MACE-MPA-0+D3(BJ) (machine-learned potential) gives Sr2HfSnO6 [P4/m] a heat of formation of -3.1 eV per atom. PET-OMat-S (machine-learned potential) gives Si4GeSn3 [P2] a heat of formation of 0.1 eV per atom.